We ran BEEF-vdW on Cr substituting for Mg in geikielite (MgTiO3) in R-3 (1 in 14) (remark: doubtful: it includes the strain energy of another functional's geometry) and found that its energy of substitution is 3.01 eV.

When a magnesium-on-zinc substitution (Mg_Zn) in UNi4Zn in F-43m, cubic (1 in 4) is calculated with r²SCAN+SOC (remark: doubtful: it includes the strain energy of another functional's geometry), the energy of substitution is 0.25 eV.

When a fluorine-on-sulfur substitution (F_S) (next to 2 Hf and 1 Sb) in a sheet of HfSbS4 (1 in 24) is calculated with DFT (PBEsol), the energy of substitution is -3.01 eV.

When an aluminum-on-arsenic substitution (Al_As) (4-fold site) in Sr2MgRh4As3 in C222, orthorhombic (1 in 9) is calculated with hybrid DFT (HSE06), the energy of substitution is 0.30 eV.